According to r2SCAN+rVV10, Reuss's bound at 300 K, Ca4Bi3 [I-43d, #220] has a Reuss bulk modulus at 300 K by r2SCAN with dispersion forces of 36.3 GPa.